compound, space group, theory, result
GaBiO3, "Pcca, No. 54", r2SCAN meta-GGA, mean Bader basin volume (Bi) 18.7 Å³; mean Bader basin volume (Ga) 8.5 Å³; mean Bader basin volume (O) 14.1 Å³
La2MgPd3Al4, P-4m2, r2SCAN meta-GGA, permittivity at 633 nm (ε1) -5.5; permittivity at 633 nm (ε2) 13
Ir4MnSr2Ge3, "P-4m2, No. 115", r2SCAN meta-GGA, "sizes of spin moments (with spin-orbit coupling, Mn) 3.68 μB"
GaIn3Na2Br6, "C2/m, No. 12", r2SCAN+rVV10, hole mass (along c) 0.30 m_e; hole mass (along b) 0.31 m_e; hole mass (normal to the bc plane) 5.7 m_e